formula & case & theory & IAO partial charge of Mo [e] & IAO group charge of cat [e] & partial charge on the hydroxide ligand from intrinsic atomic orbital analysis [e] & partial charge of the oxo oxygen in the intrinsic atomic orbital basis [e] & net IAO charge on the coordinated water molecule [e] & charge of the most positive hydrogen atom in the intrinsic atomic orbital basis [e] \\
\hline
aqueous [MoO(C6H4O2)(OH)(H2O)] & distorted trigonal bipyramidal, doublet, ligand bound by 2 phenolic O; ligand, in any protonation state: catecholate & ωB97M-V/SMD//B3LYP-D4 with no outer waters & 1.83 & -1.01 & -0.45 & -0.59 & 0.23 & 0.456 \\